1. cubic ordered Mn3In0.5Ga0.5C (Fm-3m, #225): DFT (r2SCAN) density of electronic states g(E) within roughly 0.2 eV on either side of the Fermi level 0.423 states/eV per atom, spin polarization near the Fermi level -44.59 %, maximum local spin moment 3.197 μB
2. tetragonal Ru3Cu2Al5 (P4/mmm, #123): rSCAN density of electronic states g(E) within roughly 0.2 eV on either side of the Fermi level 0.487 states/eV per atom
3. YRu (P63/mmc): DFT (r2SCAN) density of electronic states g(E) within roughly 0.2 eV on either side of the Fermi level 0.399 states/eV per atom, average vF 6.861 10⁵ m/s, ħω_p (directional average) 5.361 eV, ab-plane unscreened plasma frequency 2.658 eV, free-carrier plasma energy in the c direction 8.490 eV, bulk resistivity × MFP, directional mean 14.92 10⁻¹⁶ Ω m²
4. tetragonal Hf3NbCN3 (P4/mmm, #123): BEEF-vdW density of electronic states g(E) within roughly 0.2 eV on either side of the Fermi level 0.339 states/eV per atom
5. cubic Ta2WAl (Fm-3m, #225): DFT (PBEsol) density of electronic states g(E) within roughly 0.2 eV on either side of the Fermi level 1.116 states/eV per atom, average vF 2.737 10⁵ m/s, elastic stiffness constant C11 201.6 GPa, elastic stiffness constant C12 217.3 GPa, elastic stiffness constant C44 89.38 GPa, ħω_p (directional average) 4.591 eV
6. LaPdMnGe2 (I-4m2): PBEsol+SOC density of electronic states g(E) within roughly 0.2 eV on either side of the Fermi level 0.528 states/eV per atom, maximum local spin moment 3.337 μB, maximum magnitude of the site-projected orbital moment 0.011 μB
7. cubic MgHfAgZn (F-43m, #216): hybrid DFT (HSE06) density of electronic states g(E) within roughly 0.2 eV on either side of the Fermi level 0.333 states/eV per atom, average vF 7.760 10⁵ m/s, G_VRH 44.14 GPa, VRH-averaged elastic modulus E 114.4 GPa, elastic stiffness constant C11 125.4 GPa, elastic stiffness constant C12 77.61 GPa
8. TiNb2Si2C5 (R3m): r²SCAN+SOC density of electronic states g(E) within roughly 0.2 eV on either side of the Fermi level 0.369 states/eV per atom
9. AuCu3 (I4/mmm): BEEF-vdW density of electronic states g(E) within roughly 0.2 eV on either side of the Fermi level 0.296 states/eV per atom, average vF 10.58 10⁵ m/s
10. tetragonal SrRhZn (P4/nmm, #129): sX-LDA density of electronic states g(E) within roughly 0.2 eV on either side of the Fermi level 0.445 states/eV per atom
11. orthorhombic Mn2C (Pnnm, #58): PBEsol+SOC density of electronic states g(E) within roughly 0.2 eV on either side of the Fermi level 0.586 states/eV per atom, maximum local spin moment 2.317 μB, maximum magnitude of the site-projected orbital moment 0.023 μB
12. trigonal TiTa2WN4 (P3m1, #156): r²SCAN+SOC density of electronic states g(E) within roughly 0.2 eV on either side of the Fermi level 0.247 states/eV per atom
13. Ba3PtAu2Sb3 (R32): HSE03 density of electronic states g(E) within roughly 0.2 eV on either side of the Fermi level 0.187 states/eV per atom
14. tetragonal ordered In0.5Ga0.5As0.5Sb0.5 (P4mm, #99): DFT (PBEsol) density of electronic states g(E) within roughly 0.2 eV on either side of the Fermi level 0.362 states/eV per atom, average vF 8.315 10⁵ m/s, ħω_p (directional average) 5.704 eV, ab-plane unscreened plasma frequency 6.760 eV, free-carrier plasma energy in the c direction 2.496 eV, bulk resistivity × MFP, directional mean 14.39 10⁻¹⁶ Ω m²
15. tetragonal Ti3Mo5 (P4mm, #99): AM05 (remark: doubtful) density of electronic states g(E) within roughly 0.2 eV on either side of the Fermi level 0.969 states/eV per atom
16. TiNbSiC (P-3m1): r²SCAN+rVV10 density of electronic states g(E) within roughly 0.2 eV on either side of the Fermi level 0.387 states/eV per atom
17. hexagonal LuCuAl (P6_3mc, #186), in the LuCuSn lattice: DFT (PBEsol) density of electronic states g(E) within roughly 0.2 eV on either side of the Fermi level 0.597 states/eV per atom, ħω_p (directional average) 5.530 eV, ab-plane unscreened plasma frequency 4.844 eV, free-carrier plasma energy in the c direction 6.696 eV, bulk resistivity × MFP, directional mean 10.68 10⁻¹⁶ Ω m², ρ0λ within the basal plane 13.94 10⁻¹⁶ Ω m²
18. cubic VW (Fd-3m, #227): HISS density of electronic states g(E) within roughly 0.2 eV on either side of the Fermi level 0.783 states/eV per atom, average vF 5.822 10⁵ m/s, total-energy difference E − E_Cmmm 33.45 meV per atom
19. AlTe (Fm-3m): r²SCAN+SOC density of electronic states g(E) within roughly 0.2 eV on either side of the Fermi level 0.447 states/eV per atom, average vF 9.614 10⁵ m/s
20. hexagonal Ru3Pd3Ge2Si (P-6, #174): DFT (r2SCAN) density of electronic states g(E) within roughly 0.2 eV on either side of the Fermi level 0.944 states/eV per atom
21. monoclinic LaZnAl (C2/m, #12): DFT (r2SCAN) density of electronic states g(E) within roughly 0.2 eV on either side of the Fermi level 0.670 states/eV per atom, bulk resistivity × MFP, directional mean 18.75 10⁻¹⁶ Ω m²
22. tetragonal CaLa2Cu (P4mm, #99): hybrid DFT (HSE06) density of electronic states g(E) within roughly 0.2 eV on either side of the Fermi level 0.929 states/eV per atom, average vF 2.876 10⁵ m/s
23. orthorhombic IrPdSi2 (Pmn2_1, #31): DFT (PBEsol) density of electronic states g(E) within roughly 0.2 eV on either side of the Fermi level 0.178 states/eV per atom, G_VRH 98.81 GPa, VRH-averaged elastic modulus E 255.8 GPa, νH 0.294, longitudinal wave speed cL in a polycrystal 5.734 km s⁻¹, polycrystalline transverse sound velocity 3.096 km s⁻¹
24. cubic TiPdNiGa (F-43m, #216): hybrid DFT (HSE06) density of electronic states g(E) within roughly 0.2 eV on either side of the Fermi level 0.596 states/eV per atom, average vF 4.035 10⁵ m/s